Simulation summary

Formula, System, Functional, Remark, ⁷¹Ga quadrupole coupling constant (C_Q) [MHz]
a-InGaZnO (In:Ga:Zn = 2:3:1), "Ga atom (bonded to 4 O at 1.79 to 1.95 Å), defect-free, quenched sample 8", r²SCAN with semicore states, such values missed their lab check; a learned potential made the glass, -33.0